gaseous ScCl3(PMe3)⁺ (doublet, cation of: trichloro(trimethylphosphine)scandium) was studied in ωB97X-D3(BJ), where its Sc-Cl distance (center to ligand) equals 2.270 Å, its Sc-P distance equals 3.023 Å, its Cl-Sc-Cl angle equals 113 degrees and its Cl-Sc-P angle equals 75 degrees.